Simulation summary

| Formula | Case | Functional | Remark | Minimum-energy charge state q [e] |
|---|---|---|---|---|
| extra Rh atom in amorphous SiOₓ with x = 1.75 | Fermi level at mid-gap | r2SCAN+rVV10 on r2SCAN geometries | not checked against measurements; the glass is a bond-switching model | 0.00 |